r2SCAN+rVV10 gives the band of the bend of CH bonded to two C and Ru (mixed with the skeletal bend at CH bonded to two C and Ru; the 6th highest in wavenumber of 7 such; 11 modes per cell) at the reacting site after the step RuCp2 → C10H9Ru* + H* (RuCp2 dissociates at a C-H bond of a ring) on (2×2)-O/Ir(111), 0.25 ML in fcc hollow sites (in-plane cell area of 1.0 nm²) (remark: the product may have lower forms) a contribution of the assigned motion to the band of 79 %. r2SCAN+rVV10 gives a 4-atom palladium cluster supported on β-Si3N4(10-10) bearing 4.5 NH2 and 4.5 NH per square nanometre (most stable configuration found, no reaction with the surface) (remark: this method missed its lab check) an average binding energy per atom of the supported cluster, free-atom reference (positive = bound) of 2.69 eV and an E_2 + E_2 − EN (adsorbed clusters, N the total number of atoms) of 2.22 eV. HSE predicts that a Pt_Zn center in cubic zinc sulfide has a nearest-neighbour Pt–S distance, charge state +1 of 2.35 angstrom, an off-center displacement of Pt (charge state +1) of 0.04 angstrom, a nearest-neighbour Pt–S distance, charge state 0 of 2.34 angstrom, an off-center displacement of Pt (charge state 0) of 0.29 angstrom, a nearest-neighbour Pt–S distance, charge state -1 of 2.28 angstrom and an off-center displacement of Pt (charge state -1) of 0.71 angstrom. r2SCAN+rVV10 gives the reaction H(g) + Cl* → HCl(g) (abstraction by a radical) at a surface Sn atom next to Ge on Ge(001) surface with a 2×1 surface unit cell and Cl termination (A = 2.56 nm² per surface cell) (remark: this method missed its lab check on barriers) a surface reaction barrier from the adsorbed reactant, E_act of 0.05 eV, a ΔE‡ measured from the infinitely separated reactants of -0.02 eV, a reverse barrier relative to an intermediate state of 1.40 eV and an overall energy barrier including desorption (largest rise from any state to a later one) of 0.29 eV. HSE gives Cr on Sn's site in rutile SnO2 [P42/mnm] (charge +2, spin 1, about C2v symmetry, nucleus: Sn with 6 O at 2.05 to 2.13 Å, 3.16 Å from the atom with the most spin, mean of 2 alike) (remark: the isotropic part lacks core polarization) a ¹¹⁹Sn isotropic hyperfine parameter of -200 MHz and an axial component b of the tin-119 hyperfine tensor (A∥ = A_iso + 2b) of -6.11 MHz. rev-vdW-DF2//r2SCAN+rVV10 predicts that the reaction Cl* + H* → HCl(g) (recombinative desorption) at two top atoms that face each other across a trough (Ga-Cl and N-H) on otherwise clean GaN(10-10) surface (A = 1.32 nm² per surface cell) (remark: r2SCAN+rVV10 missed its lab check on barriers; no saddle was found) has a ΔE‡ of 2.62 eV. r2SCAN molecular dynamics gives the recoil ejection of HfF2 from the surface of monoclinic-phase HfO2 (-111), bare prior to replacing O with 2 F (0.8 per square nanometre) (outward-normal kick to the whole HfF2 group incl. shared ligands, 5 Hf-O and 3 F-Hf bonds to the surface, Hf 1.23 Å below the highest atom, 1.31 nm² cell, 0 K, one trajectory, 21.24 eV recoil, departing fragment = kicked atoms plus ligands that stayed on them, minus any that broke away) a μ of the departing fragment within its integration spheres at 13.52 fs of 0.00 Bohr magnetons, a μ of the departing fragment within its integration spheres at 26.99 fs of 0.00 Bohr magnetons, a μ of the departing fragment within its integration spheres at 41.92 fs of 0.00 Bohr magnetons, a μ of the departing fragment within its integration spheres at 57.28 fs of 0.00 Bohr magnetons, a μ of the departing fragment within its integration spheres at 76 fs of 0.00 Bohr magnetons and a μ of the departing fragment within its integration spheres at 100.72 fs of 0.00 Bohr magnetons. optB88-vdW//rev-vdW-DF2 predicts that the reaction MoH2Cp2* → MoH2(cyclo[CCHCHCHCH])(Cp)* + H* on Mo(321) precovered with 10.8 H per nm² (in-plane cell area 1.67 nm²) (remark: the same calculation in rev-vdW-DF2 missed its lab check on clean surfaces' barriers; an adsorbate's ring lies on the surface, and has nearly left its metal) has an activation energy from the adsorbed reactant of 0.45 eV. r2SCAN+rVV10 predicts that the reaction O-Y(MeCp)2* + H2O → O-Y(MeCp)(OH)* + MeCpH (co-reactant's ligand exchange; following O-H* + Y(MeCp)3 → O-Y(MeCp)2* + MeCpH; the grafted Y is bonded to one O and one OH of the surface) on hydroxylated bixbyite Y2O3(111), with 3.1 bridging OH per nm² (1.94 nm² cell) (remark: this method missed its lab check on barriers; the barrier may be largely the molecule's release from another site; the path ends above the lowest product, and the step's own rise may be far lower) has an overall energy barrier including desorption (largest rise from any state to a later one) of 1.43 eV. HSE gives the S_As–V_Ga center in zincblende gallium arsenide (total spin moment of 1 μB in the -1 charge state and 0 μB in the -2 charge state) (remark: from an extrapolated curve; such barriers missed their lab check, and real ones can be far lower) a classical hole-capture energy barrier from the crossing of the configuration-coordinate curves, initial charge -2 of 0.31 eV. r2SCAN+rVV10 with HSE06 band edges gives a Bi_Se center in MgZnSe2 [P-4m2, no. 115] (ordered phase of the alloy) (remark: spin-orbit coupling matters here, and is left out; an unsure finite-size correction; the host's gap may be too narrow; this method missed its lab check) a (+3/+1) thermodynamic transition level above the valence band edge of 0.35 eV and a (+3/+1) thermodynamic transition level below the conduction band edge of 2.59 eV. r2SCAN with a full core hole predicts that an O atom (neighbours In at 2.05 Å (which has 5 O), In at 2.08 Å (5 O), In at 2.09 Å (5 O)) in non-crystalline In-Zn oxide of metal composition In:Zn = 5:1 (no defects, quench #4, broadening = 1 eV, energy calibrated to expt. ZnO peak) (remark: not checked against measurements; a learned potential made the glass) has an O K-edge σ_abs at peak 1 of 2 of 0.91 Mb and an O K-edge XAS peak cross-section (peak 2 of 2) of 0.91 Mb. LAK on r2SCAN geometries gives an O atom (bonded to 1 In and 4 Zn; 2.88 Å from the defect) at interstitial H (charge +1; as a hydroxyl; nearest metals In at 2.5 Å, In at 2.6 Å, Ga at 2.6 Å, Zn at 2.7 Å and In at 2.7 Å) in amorphous InGaZnO_x (In/Ga/Zn molar ratio 2/1/3) (remark: such values missed their lab check; a learned potential made the glass) a NQCC C_Q for ¹⁷O of -1.41 MHz. RPBE//rev-vdW-DF2 gives a cyclopentadienylrhodium (RhCp) adlayer on Rh(100) (in-plane cell area 1.82 nm²) (remark: not checked against measurements; lies above a mixture of thinner and denser layers in rev-vdW-DF2) an E_f per adsorbate at 2.2 nm⁻² (average, referenced to Rh(s), CH4(g) and H2(g)) of 6.03 eV. rev-vdW-DF2 gives the reaction SiH2CH3* → CH3* + SiH2* on Si/Ti-terminated C54-TiSi2(131) (axes a < b < c) (remark: not checked against measurements) a ΔE of reaction with adsorbates at infinite separation of 0.15 eV. r²SCAN predicts that a (100) slab of ZrO2 (zirconia) [P4_2/nmc, no. 137] (tetragonal structure, 18.0 Å slab, relaxed in the 1×1 cell, cut between atomic planes 1.80 Å apart, with Zr and O outermost on both sides, for the Zr atom 0.36 Å below the outermost atom) (remark: may depend on the slab's thickness) has a vertical shift from the bulk lattice site (positive towards the vacuum) of -0.19 angstrom, a lateral displacement relative to the bulk-terminated position of 0.75 angstrom, a partial charge from Bader analysis of 2.62 e and a shortest zirconium-oxygen distance of 2.021 angstrom. GGA-PBEsol predicts that Nb_6/hydroxylated α-Al2O3(0001) with 15.3 μ-OH per nm² (most stable configuration found, no reaction with the surface) (remark: the same calculation in r2SCAN+rVV10 missed its lab check; may include a change of the surface itself; rests on an intact structure that is metastable against reacting with the surface; the program warned about an electronic state) has an average binding energy per atom of the supported cluster, free-atom reference (positive = bound) of 5.13 eV. r2SCAN+rVV10 gives HfO2 in the orthorhombic Pbcn structure with 6.25% Gd on the cation sublattice and 1.56% charge-compensating vacancies on the O sublattice (polar-phase (001) in-plane lattice, ε∥ = -3%, this phase in its lowest-energy epitaxial orientation, single quasirandom Hf30Gd2O63 supercell) a CN_eff(Gd) of 5.6, a mean bond length around Gd of 2.260 angstrom, a CN_eff(Hf) of 5.7, a mean bond length around Hf of 2.064 angstrom, a CN_eff(O) of 2.8 and a mean bond length around O of 2.071 angstrom. transition-state theory on rev-vdW-DF2//r2SCAN+rVV10 gives the reaction Bi (adatom) + P (top layer) → Bi (top layer) + P (adatom) (an adatom's exchange into the top layer) on clean (110)-oriented InP surface (A = 1.47 nm² per surface cell) (remark: not checked against measurements) a log10 of k in 1/s for the activated step at a temperature of 400 °C of 5.3, a log10 of k in 1/s for the activated step at a temperature of 550 °C of 6.7 and a log10 of k in 1/s for the activated step at a temperature of 700 °C of 7.6. HSE predicts that a Si monovacancy in the vicinity of the Si0.75Ge0.25(110)/SiO2 interface with Si0.75Ge0.25 biaxially strained to the Si lattice parameter (depth in Si0.75Ge0.25 = 8.7 Å relative to interface 1, first-shell neighbours 3×Ge, 1×Si) (remark: one site in one model) has a net spin magnetic moment in charge state -2 of 0.00 Bohr magnetons and a shortest Si-Ge internuclear distance across the vacancy with the defect in charge state -2 of 2.98 angstrom. RPBE ΔSCF on r2SCAN+rVV10 geometries predicts that an O atom (bonded to H, and to 4 Cu of the surface) of intact adsorbed OH on uncovered (100) face of copper (coverage 0.99 × 10¹⁴ cm⁻²) has an O 1s binding energy (referenced to the Fermi level, calibrated to one measured line) of 531.39 eV. ωB97M-V//ωB97X-D3(BJ) gives the gas-phase dissociation Cr(CO)4(OH2)⁺ → Cr(CO)4⁺ + H2O (remark: not checked against measurements; far from the other functionals; the double hybrid and the other functionals disagree; a ground state's spin is unsure) a dissociation energy at 0 K of 0.74 eV. r²SCAN gives an O atom (bonded to 2 Ga and 1 Zn at 1.80 to 1.96 Å) in amorphous Ga-Zn oxide (Ga:Zn = 1:1) (defect-free, quenched sample 8) (remark: such values missed their lab check; a learned potential made the glass) a NQCC C_Q for ¹⁷O of 3.77 MHz and an asymmetry parameter η of the electric field gradient tensor of 0.71. r2SCAN on HSE06 geometries gives P on Ga's site in zinc-blende GaP [F-43m] (charge -1, spin 1/2, about C3v symmetry, nucleus: Ga with 4 P at 2.36 Å, 7.77 Å from the atom with the most spin, mean of 6 alike) (remark: the isotropic part lacks core polarization; in a test radical the isotropic part was over 25% off the all-electron value) an isotropic hf interaction constant a of ⁶⁹Ga of 48.4 MHz and a ⁶⁹Ga anisotropic hyperfine parameter b (A∥ = a + 2b) of 1.12 MHz. RPBE on r2SCAN geometries predicts that Cu on Ir's site in IrSi [Pnma] (rich limits set by the pure elements or spontaneous vacancies, ignoring other compounds) (remark: not checked against measurements) has a dissolution energy of Cu from bulk Cu (Ir-rich) of 0.70 eV and a dissolution energy of Cu from bulk Cu (Si-rich) of -0.63 eV. a mean-field microkinetic model on rev-vdW-DF2 (worse than guessing on published processes) gives thermal atomic layer deposition of W on W(110) using W(CO)6, O2 and NH3, pulsed in that order (doses: 10 Pa for 2 s then 100 Pa for 10 s then 100 Pa for 10 s, with 5 s purges) (remark: this model missed its lab check; the model has no sink for the precursor's carbon, so any that stays limits growth; saturation is unsure, as dense layers rebuild the surface; self-limited growth) a net growth per cycle of tungsten at a deposition temperature of 400 °C of 2.4 atoms/nm². transition-state theory on rev-vdW-DF2 with r2SCAN+rVV10's prefactor predicts that a lone Zr adatom on TiN(111) with O filling all the sites that the next N layer would occupy (remark: the same calculation in r2SCAN+rVV10 missed its lab check on barriers; an idealized termination) has a hop frequency per pathway in the easiest direction at 25 °C of 2.6e-07 s⁻¹, a hop frequency per pathway in the easiest direction at 100 °C of 0.0020 s⁻¹, a hop frequency per pathway in the easiest direction at 250 °C of 53 s⁻¹ and a hop frequency per pathway in the easiest direction at 400 °C of 15000 s⁻¹. HSE predicts that an interfacial O-vacancy–NH complex at the monoclinic HfO2(001)/amorphous SiO2 interface (0.7 Å inside the m-HfO2 layer, measured from interface 1) (remark: one site in one model) has a net spin magnetic moment in charge state 0 of 0.00 Bohr magnetons. binary-encounter-Bethe (BEB) theory on G0W0 levels//ωB97X-D3(BJ) predicts that gaseous PFBr (name: bromofluorophosphorus) (remark: not checked against measurements) has an electron energy at the ionization cross section maximum of 70 eV. RPBE on r2SCAN geometries predicts that Os in solid solution in Ta (tantalum) [Im-3m, no. 229] (remark: the same calculation in r2SCAN missed its lab check on differences between solutes) has an activation energy for vacancy-mediated diffusion at equilibrium, referenced to the most stable site of 4.75 eV. RPBE on rescaled r2SCAN geometries gives a freestanding 0.68 nm (11-20) film of Ru (ruthenium) [P6_3/mmc, no. 194] (5 atomic layers thick, top surface covered by an ordered fluorine overlayer at 5 atoms nm⁻²) (remark: this method missed its lab check on elements' work functions) an average work function of the top and bottom surfaces of 4.92 eV. r2SCAN+rVV10 predicts that t-Hf0.5Zr0.5O2:Be (P42/nmc) with 3.12% Be on the cation sublattice and 1.56% charge-compensating V_O on the O sublattice (polar-phase (001) in-plane lattice, ε∥ = 0%, this phase in its lowest-energy epitaxial orientation, single quasirandom Zr16Hf15BeO63 supercell) (remark: the tetragonal cell is distorted, and is tetragonal only on average) has a mean Bader charge on Be atoms of 1.76 e.